Computed values

Ag2PS3 (P312) was studied in r²SCAN+rVV10, where its density equals 4.41 g/cm³ and its cohesive energy equals 3.38 eV/atom.